r2SCAN meta-GGA predicts that V₂Co₂Pd (space group P4/mbm) has a vanadium electric field gradient (Vzz) of 2.49 ×10²¹ V/m², an asymmetry parameter of the electric field gradient at V of 0.67, a V quadrupolar coupling constant CQ (absolute value) of 3.13 MHz, a highest-frequency V NQR line of 0.638 MHz, a cobalt electric field gradient (Vzz) of 4.27 ×10²¹ V/m² and an asymmetry parameter of the electric field gradient at Co of 0.42.
r2SCAN+rVV10 predicts that KNa₂NpCl₆ (space group R3) has a magnetic moment at the Np site of 3.69 μ_B.
r2SCAN meta-GGA gives Nb₅GaB₂ (space group I4/mcm) an imaginary dielectric function ε2 (interband only) at 0.5 eV of 64, an imaginary dielectric function ε2 (interband only) at 0.75 eV of 45, an imaginary dielectric function ε2 (interband only) at 1 eV of 36, an imaginary dielectric function ε2 (interband only) at 1.25 eV of 35, an imaginary dielectric function ε2 (interband only) at 1.5 eV of 29 and an imaginary dielectric function ε2 (interband only) at 2 eV of 23.
HSE06 hybrid DFT predicts that LiPaPN (space group P4/nmm) has a theoretical minimum direct energy gap of 0.58 eV, a bandgap calculated with spin–orbit coupling (SOC) of 0.40 eV and a theoretical lowest direct bandgap including spin-orbit interaction of 0.47 eV.